Simulation summary

Compound & Space group & System & Theory & Remark & Result \\
\hline
MoBr3 on Mo(321) & - & - & rev-vdW-DF2 & this method missed its lab check on binding energies; some starts fell apart, so it may be short-lived & adsorption Gibbs free energy ΔG_ads(T, p) at T = 200 °C and p = 10 Pa, harmonic approximation -4.57 eV; adsorption Gibbs free energy ΔG_ads(T, p) at T = 300 °C and p = 10 Pa, harmonic approximation -4.29 eV; adsorption Gibbs free energy ΔG_ads(T, p) at T = 400 °C and p = 10 Pa, harmonic approximation -4.00 eV \\
a-InGaZnO4 cooled at a rate of 3 × 10¹² K/s & - & Ga atom (bonded to 4 O; 3.38 Å from the defect) at interstitial H (charge -1; as a hydroxyl; nearest metals Ga at 2.4 Å, Zn at 2.5 Å, Zn at 2.9 Å, Zn at 2.9 Å and Ga at 3.1 Å) & LAK on r²SCAN geometries & such values missed their lab check; a learned potential made the glass; metals trap two of the electrons, and in HSE06 such forms are almost never as stable as charge +1 & C_Q(⁷¹Ga) 8.0 MHz \\
formation of MoCl4* and NH2* from Mo(NH2)Cl4* on the Mo/N-terminated (001) facet of β-phase Mo2N & - & - & RPBE//rev-vdW-DF2 & this method puts whole depositions too far uphill & reaction energy with each species adsorbed separately -0.04 eV \\
cubic Au & Fm-3m & osmium on a gold site at a coherent twin boundary (CTB) on (111) & PBEsol on r²SCAN geometries & not checked against measurements; this method finds another magnetic state & E_seg at the site nearest the fault plane, negative for binding 0.088 eV; minimum segregation energy among sites near the fault, negative if attractive 0.065 eV \\